Calculated properties

At the PBEsol ΔSCF on HSE06 geometries level, an O atom (bonded to 2 Si at 1.62 to 1.66 Å with an angle of 118°; 5.2 Å from the defect's centre; 1.2 Å into the amorphous SiO2 from the interface) at an O vacancy (charge -1; spin moment 1 μB; 2.5 Å into the monoclinic HfO2 from the interface) in a stack of monoclinic HfO2(001) on amorphous SiO2 (remark: atoms' shifts narrowly missed their lab check; one small model of the interface; the mean of any spin-split line; includes this model's interface dipole) shows a core-level O 1s binding-energy shift (relative to the mean line inside the monoclinic HfO2 without the defect) of 0.99 eV. At the PBEsol ΔSCF on r²SCAN geometries level, Hf on Si's site next to interstitial Cu in alpha-quartz SiO2 (P3221) (charge +1, atom: O with 1 Si at 1.63 Å, 1 Hf at 1.97 Å and 1 Cu at 2.05 Å, 2.0 Å from the defect) (remark: such values missed their lab check) shows a core-level O 1s binding-energy shift (relative to the perfect crystal) of 0.68 eV. At the LAK ΔSCF on r²SCAN geometries level, an O atom (neighbours Zn at 1.88 Å (which has 3 O), Zn at 2.05 Å (5 O), In at 2.07 Å (4 O); H at 2.26 Å; 2.26 Å from the defect) at an O vacancy with one H 3.8 Å away (charge -1; as H on metal; the missing O was bonded to 1 Ga and 2 Zn; the metals nearest to the vacant site are In at 1.6 Å, In at 1.8 Å, Zn at 1.9 Å, Zn at 3.5 Å and In at 3.6 Å) in amorphous In-Ga-Zn oxide (In:Ga:Zn = 5:1:3) (remark: not checked against measurements; a learned potential made the glass; it may ionize in a larger cell; metals trap two of the electrons, and in HSE06 such forms are almost never as stable as charge +1; without the cell's charged background, about 0.2 eV higher per unit of positive charge) shows a core-level O 1s binding-energy shift (relative to its element's mean in the defect-free film) of -1.54 eV. According to r²SCAN ΔSCF, an O atom (neighbours Ga at 1.88 Å (which has 4 O), In at 2.18 Å (5 O), In at 2.19 Å (6 O), In at 2.22 Å (5 O); 3.11 Å from the defect) at interstitial H (charge -1; as H on metal; nearest metals In at 1.9 Å, In at 2.3 Å, Ga at 3.0 Å, Ga at 3.1 Å and In at 3.2 Å) in amorphous In-Ga-O with In:Ga = 2:1 (remark: not checked against measurements; a learned potential made the glass; usually not the lowest form at this charge; without the cell's charged background, about 0.2 eV higher per unit of positive charge) has a core-level O 1s binding-energy shift (relative to its element's mean in the defect-free film) of 0.48 eV. At the HSE06 ΔSCF on r²SCAN geometries level, the La–O complex (La_{Al}–O_{i}) in alpha-Al2O3 (R-3c) (charge 0, atom: O with 3 Al at 1.83 to 1.96 Å and 1 La at 2.51 Å, 2.5 Å from the defect) (remark: such values missed their lab check) shows a core-level O 1s binding-energy shift (relative to the perfect crystal) of -0.74 eV. According to HSE06 ΔSCF on r²SCAN+rVV10 geometries, an O atom (bonded to Ru, and to Ti of the surface; one of 2 alike) of intact adsorbed RuO4 on chlorinated rutile TiO2(110), with 2.6 terminal Cl and 2.6 bridging Cl per nm² (coverage 0.87 per nm²) (remark: not checked against measurements; less sure, as electrons probably drifted into a level that the hole pulls down) has a core-level O 1s binding-energy shift (relative to O bonded to Ru in gaseous RuO4) of -1.01 eV. At the HSE06 ΔSCF on r²SCAN geometries level, the Al–Ge complex (Al_{La}–Ge_{La}) in A-La2O3 (charge -3, atom: O with 1 Al at 1.80 Å and 3 La at 2.51 to 2.62 Å, 1.8 Å from the defect) (remark: such values missed their lab check) shows a core-level O 1s binding-energy shift (relative to the same site in the perfect crystal) of 0.18 eV and a core-level O 1s binding-energy shift (relative to the mean over O's sites in the perfect crystal) of 0.31 eV. At the LAK ΔSCF on r²SCAN geometries level, an O atom (neighbours Zn at 1.94 Å (which has 3 O), Zn at 1.96 Å (4 O), Zn at 2.01 Å (4 O), Zn at 2.03 Å (4 O); 2.75 Å from the defect) at an O vacancy holding one H (charge -1; as H on metal; the missing O was bonded to 5 Zn; nearest metals Zn at 2.0 Å, Zn at 2.0 Å, Zn at 2.2 Å, Zn at 2.4 Å and Zn at 2.5 Å) in amorphous Ga-Zn-O with Ga:Zn = 1:5 (remark: not checked against measurements; a learned potential made the glass; it may ionize in a larger cell; metals trap two of the electrons, and in HSE06 such forms are almost never as stable as charge +1; without the cell's charged background, about 0.2 eV higher per unit of positive charge) shows a core-level O 1s binding-energy shift (relative to its element's mean in the defect-free film) of -0.10 eV. According to HSE06 ΔSCF on r²SCAN geometries, an O atom (neighbours Zn at 1.90 Å (which has 4 O), Zn at 1.91 Å (4 O), Zn at 1.94 Å (4 O), Zn at 2.36 Å (5 O)) in amorphous In-Zn oxide (In:Zn = 1:1) (defect-free, quenched sample 5) (remark: not checked against measurements; a learned potential made the glass) has a core-level O 1s binding-energy shift (relative to its element's mean in the defect-free film) of -0.51 eV. At the PBEsol ΔSCF on HSE06 geometries level, an O atom (bonded to 3 Hf at 2.01 to 2.07 Å; 2.4 Å from the defect's centre; 1.2 Å into the amorphous HfO2 from the SiO2/HfO2 interface nearest the channel's lower face) at interstitial H (charge -1; 0.3 Å into the amorphous HfO2 from the SiO2/HfO2 interface nearest the channel's lower face) in a stack of HfO2/SiO2 bilayer on (110) silicon (remark: atoms' shifts narrowly missed their lab check; one small model of the interface) shows a core-level O 1s binding-energy shift (relative to the same atom without the defect) of -0.34 eV, an initial-state part of the O 1s shift (relative to the same atom without the defect) of -0.36 eV and a final-state (screening) part of the O 1s shift (relative to the same atom without the defect) of 0.02 eV. At the PBEsol ΔSCF on HSE06 geometries level, an O atom (bonded to 3 Ga at 1.89 to 1.93 Å; 2.5 Å from the defect's centre; 6.1 Å into the β-Ga2O3 from the other interface) at an O vacancy (charge +2; 6.0 Å into the β-Ga2O3 from the interface) in a stack of a-Al2O3/β-Ga2O3(-201) (remark: atoms' shifts narrowly missed their lab check; one small model of the interface; the glass has partly ordered) shows a core-level O 1s binding-energy shift (relative to the mean line inside the β-Ga2O3 without the defect) of 0.77 eV, an initial-state part of the O 1s shift (relative to the mean line inside the β-Ga2O3 without the defect) of 0.73 eV and a final-state (screening) part of the O 1s shift (relative to the mean line inside the β-Ga2O3 without the defect) of 0.04 eV. At the r²SCAN ΔSCF on HSE06 geometries level, an O atom (bonded to 1 Al at 1.80 Å and 2 In at 2.08 to 2.14 Å; 2.9 Å from the defect's centre; 0.1 Å into the amorphous Al2O3 from the interface) at an O vacancy with added Cl (charge +1; 2.5 Å into the bixbyite In2O3 from the interface) in a stack of a-Al2O3/bixbyite In2O3(001) (remark: atoms' shifts narrowly missed their lab check; one small model of the interface; includes a wider rearrangement of the stack; includes this model's interface dipole) shows a core-level O 1s binding-energy shift (relative to the mean line inside the bixbyite In2O3 without the defect) of 0.14 eV. According to HSE06 ΔSCF on r²SCAN geometries, an O atom (neighbours Ga at 1.88 Å (which has 4 O), Zn at 2.00 Å (4 O), In at 2.14 Å (5 O), In at 2.38 Å (6 O)) in amorphous In-Ga-Zn oxide (In:Ga:Zn = 2:1:3) (defect-free, quenched sample 7) (remark: not checked against measurements; a learned potential made the glass) has a core-level O 1s binding-energy shift (relative to its element's mean in the defect-free film) of 0.32 eV. According to HSE06 ΔSCF on r²SCAN geometries, the O atom (of those within 4 Å) whose 1s level changes most at an O vacancy holding two H (charge 0) in amorphous Ga-Zn oxide (Ga:Zn = 1:1) (remark: not checked against measurements; a learned potential made the glass; some sites include a lasting rearrangement of the glass) has a core-level O 1s binding-energy shift (relative to its element's mean in the defect-free film, mean over 8 sites) of 0.05 eV, a core-level O 1s binding-energy shift (relative to its element's mean in the defect-free film, lowest of 8 sites) of -0.95 eV, a core-level O 1s binding-energy shift (relative to its element's mean in the defect-free film, highest of 8 sites) of 0.57 eV and a scatter (1σ) of the core-level O 1s binding-energy shift (over 8 sites) of 0.55 eV. According to HSE06 ΔSCF on r²SCAN geometries, an O atom (of a hydroxyl; neighbours Ga at 1.88 Å (which has 4 O), Ga at 2.02 Å (5 O); H at 0.975 Å; 0.97 Å from the defect) at interstitial H (charge -1; as a hydroxyl; nearest metals Ga at 2.4 Å, Ga at 2.4 Å, In at 3.0 Å, In at 3.0 Å and Zn at 3.3 Å) in amorphous In-Ga-Zn-O (In:Ga:Zn = 3:1:1) (remark: a learned potential made the glass; metals trap two of the electrons, and in HSE06 such forms are almost never as stable as charge +1; includes a lasting rearrangement of the glass; without the cell's charged background, about 0.2 eV higher per unit of positive charge) has a core-level O 1s binding-energy shift (relative to its element's mean in the defect-free film) of 1.17 eV. At the PBEsol ΔSCF on r²SCAN geometries level, the Nb–Si complex (Nb_{Zr}–Si_{Zr}) in m-ZrO2 (charge +1, atom: O with 1 Si at 1.69 Å and 3 Zr at 2.41 to 2.84 Å, 1.7 Å from the defect) (remark: such values missed their lab check) shows a core-level O 1s binding-energy shift (relative to the same site in the perfect crystal) of 0.50 eV and a core-level O 1s binding-energy shift (relative to the mean over O's sites in the perfect crystal) of 0.72 eV. At the HSE06 ΔSCF level, an O atom (bonded to 2 Si at 1.60 to 1.61 Å with an angle of 153°; 3.2 Å from the defect's centre; 2.8 Å into the amorphous Si4O5N2 from the interface) at a Si dangling bond (backed by three Si, a model of the Pb1 centre) with added F (charge 0; 0.4 Å into the Si from the interface) in a stack of Si(001)–Si4O5N2 interface (remark: atoms' shifts narrowly missed their lab check; one small model of the interface) shows a core-level O 1s binding-energy shift (relative to the mean line inside the amorphous Si4O5N2 without the defect) of -0.41 eV. At the LAK ΔSCF on r²SCAN geometries level, an O atom (neighbours Zn at 1.95 Å (which has 4 O), Zn at 2.00 Å (4 O), Ga at 2.04 Å (4 O), Zn at 2.05 Å (4 O); 2.57 Å from the defect) at interstitial H (charge -1; as H on metal; nearest metals Ga at 1.7 Å, Zn at 1.7 Å, Ga at 2.6 Å, Zn at 2.9 Å and Zn at 3.3 Å) in amorphous Ga-Zn oxide (Ga:Zn = 1:2) (remark: not checked against measurements; a learned potential made the glass; usually not the lowest form at this charge; without the cell's charged background, about 0.2 eV higher per unit of positive charge) shows a core-level O 1s binding-energy shift (relative to its element's mean in the defect-free film) of 0.00 eV. According to r²SCAN ΔSCF on HSE06 geometries, an O atom (bonded to 4 Hf at 2.02 to 2.19 Å; 1.9 Å from the defect's centre; 1.6 Å into the amorphous HfO2 from the interface) at an O vacancy (charge +2; 0.5 Å into the amorphous HfO2 from the interface) in a stack of bilayer of a-HfO2 on top of a-Al2O3 (remark: atoms' shifts narrowly missed their lab check; one small model of the interface; includes a wider rearrangement of the stack; atoms move off their sites) has a core-level O 1s binding-energy shift (relative to the mean line inside the amorphous HfO2 without the defect) of 1.15 eV. According to LAK ΔSCF on r²SCAN geometries, an O atom (of a hydroxyl; neighbours Ga at 1.91 Å (which has 5 O), Ga at 1.99 Å (5 O); H at 0.989 Å; 0.99 Å from the defect) at interstitial H (charge -1; as a hydroxyl; nearest metals In at 2.4 Å, Ga at 2.4 Å, Ga at 2.5 Å, Ga at 2.8 Å and Ga at 3.1 Å) in amorphous In-Ga-O with In:Ga = 1:1 (remark: a learned potential made the glass; it may ionize in a larger cell; metals trap two of the electrons, and in HSE06 such forms are almost never as stable as charge +1; without the cell's charged background, about 0.2 eV higher per unit of positive charge) has a core-level O 1s binding-energy shift (relative to its element's mean in the defect-free film) of 1.23 eV. According to HSE06 ΔSCF on r²SCAN+rVV10 geometries, an O atom (bonded to C; O-C 1.14 Å; one of 3 alike) of intact adsorbed Mo(CO)6 on bare β-Ga2O3(010) (coverage 0.73 per nm²) (remark: not checked against measurements; the surface is metastable, as it has a lower form) has a core-level O 1s binding-energy shift (relative to O bonded to C in gaseous hexacarbonylmolybdenum) of -0.10 eV. According to r²SCAN ΔSCF, an O atom (of a hydroxyl; neighbours Zn at 1.98 Å (which has 4 O), Zn at 2.07 Å (4 O), Zn at 2.08 Å (4 O); H at 1.003 Å; 1.0 Å from the defect) at interstitial H (charge -1; as a hydroxyl; nearest metals Zn at 2.2 Å, Zn at 2.4 Å, Zn at 2.5 Å, Zn at 2.5 Å and Zn at 2.6 Å) in amorphous In-Zn-O with In:Zn = 1:2 (remark: a learned potential made the glass; it may ionize in a larger cell; metals trap two of the electrons, and in HSE06 such forms are almost never as stable as charge +1; includes a lasting rearrangement of the glass; without the cell's charged background, about 0.2 eV higher per unit of positive charge) has a core-level O 1s binding-energy shift (relative to its element's mean in the defect-free film) of 1.55 eV. According to r²SCAN ΔSCF on HSE06 geometries, an O atom (bonded to 3 Zr at 2.06 to 2.11 Å; 3.5 Å from the defect's centre; 4.9 Å into the amorphous ZrO2 from the interface) at interstitial H (charge +1; 5.1 Å into the amorphous ZrO2 from the interface) in a stack of bilayer of a-ZrO2 on top of a-Al2O3 (remark: atoms' shifts narrowly missed their lab check; one small model of the interface; includes a wider rearrangement of the stack) has a core-level O 1s binding-energy shift (relative to the mean line inside the amorphous ZrO2 without the defect) of 0.13 eV. According to LAK ΔSCF on r²SCAN geometries, an O atom (neighbours In at 2.07 Å (which has 6 O), In at 2.16 Å (6 O), In at 2.18 Å (6 O); 2.43 Å from the defect) at an O vacancy holding one H (charge -1; as H on metal; the missing O was bonded to 2 In and 1 Ga; nearest metals Ga at 1.7 Å, In at 1.8 Å, In at 2.2 Å, Ga at 3.1 Å and Ga at 3.4 Å) in amorphous In-Ga-Zn-O (In:Ga:Zn = 3:2:1) (remark: not checked against measurements; a learned potential made the glass; it may ionize in a larger cell; metals trap two of the electrons, and in HSE06 such forms are almost never as stable as charge +1; without the cell's charged background, about 0.2 eV higher per unit of positive charge) has a core-level O 1s binding-energy shift (relative to its element's mean in the defect-free film) of -0.92 eV. According to PBEsol ΔSCF on r²SCAN+rVV10 geometries, an O atom (in C10H14CuO4; bonded to C and Cu; one of 2 alike) of the adsorbed product of the step Cu(acac)2 → Cu(acac)* + acac* on bare Cu(111) (coverage 1.14 per nm²) (remark: not checked against measurements; the product may have lower forms) has a core-level O 1s binding-energy shift (relative to O bonded to 2 H in gaseous H2O, after adding the adsorbate-free surface's work function) of -4.00 eV. At the r²SCAN ΔSCF level, an O atom (of a hydroxyl; neighbours Ga at 1.90 Å (which has 4 O), In at 2.27 Å (6 O), In at 2.60 Å (6 O); H at 0.973 Å; 0.97 Å from the defect) at interstitial H (charge -1; as a hydroxyl; nearest metals Ga at 2.5 Å, In at 2.7 Å, In at 3.0 Å, Ga at 3.1 Å and Zn at 3.1 Å) in amorphous In-Ga-Zn-O (In:Ga:Zn = 1:2:1) (remark: a learned potential made the glass; it may ionize in a larger cell; metals trap two of the electrons, and in HSE06 such forms are almost never as stable as charge +1; without the cell's charged background, about 0.2 eV higher per unit of positive charge) shows a core-level O 1s binding-energy shift (relative to its element's mean in the defect-free film) of 1.85 eV. According to r²SCAN ΔSCF on HSE06 geometries, an O atom (bonded to 2 Si at 1.61 to 1.62 Å with an angle of 124°; 3.4 Å from the defect's centre; 5.8 Å into the amorphous SiO2 from the interface) at an O vacancy (charge 0; 2.5 Å into the amorphous SiO2 from the interface) in a stack of Si(111)–SiO2 interface (remark: atoms' shifts narrowly missed their lab check; one small model of the interface) has a core-level O 1s binding-energy shift (relative to the mean line inside the amorphous SiO2 without the defect) of -0.21 eV. At the HSE06 ΔSCF level, an O atom (bonded to 4 Hf at 2.09 to 2.26 Å; 2.5 Å from the defect's centre; 3.9 Å into the amorphous HfO2 from the interface) at an O vacancy (charge 0; 5.3 Å into the amorphous HfO2 from the interface) in a stack of Si(001)–HfO2 interface (remark: atoms' shifts narrowly missed their lab check; one small model of the interface) shows a core-level O 1s binding-energy shift (relative to the same atom without the defect) of 0.03 eV. According to PBEsol ΔSCF on HSE06 geometries, the mean line of the regular O atoms inside the amorphous HfO2 in a stack of Si0.5Ge0.5(001) channel strained to Si with HfO2/SiO2 as gate dielectric (remark: one small model of the interface; the alloy is an ordered stand-in; includes this model's interface dipole) has a core-level O 1s binding-energy shift (relative to the mean line inside the amorphous SiO2 on the channel's upper face) of -1.39 eV. According to HSE06 ΔSCF, an O atom (bonded to 1 W at 1.78 Å and 2 Zn at 2.07 to 2.30 Å; bonded to the added W; 5.3 Å into the amorphous InGaZnO4 from the interface) at W on Ga's site with added H (charge +4; 6.7 Å into the amorphous InGaZnO4 from the interface) in a stack of amorphous Al2O3 on amorphous InGaZnO4 (remark: atoms' shifts narrowly missed their lab check; one small model of the interface; includes a wider rearrangement of the stack) has a core-level O 1s binding-energy shift (relative to the same atom without the defect) of 0.85 eV. At the HSE06 ΔSCF on r²SCAN geometries level, an O atom (neighbours Zn at 1.94 Å (which has 4 O), Zn at 1.96 Å (4 O), Zn at 1.96 Å (4 O), Zn at 2.03 Å (5 O)) in amorphous In-Zn-O with In:Zn = 1:5 (defect-free, quenched sample 5) (remark: not checked against measurements; a learned potential made the glass) shows a core-level O 1s binding-energy shift (relative to its element's mean in the defect-free film) of 0.20 eV. At the PBEsol ΔSCF on HSE06 geometries level, an O atom (bonded to 2 Ga at 1.85 to 1.86 Å and 1 Zn at 2.14 Å; 3.2 Å from the defect's centre; 3.5 Å into the amorphous InGaZnO4 from the interface) at an O vacancy with added S (charge 0; 0.7 Å into the amorphous InGaZnO4 from the interface) in a stack of bilayer of a-SiO2 on top of a-InGaZnO4 (remark: atoms' shifts narrowly missed their lab check; one small model of the interface) shows a core-level O 1s binding-energy shift (relative to the mean line inside the amorphous InGaZnO4 without the defect) of 0.06 eV, an initial-state part of the O 1s shift (relative to the mean line inside the amorphous InGaZnO4 without the defect) of -0.06 eV and a final-state (screening) part of the O 1s shift (relative to the mean line inside the amorphous InGaZnO4 without the defect) of 0.12 eV.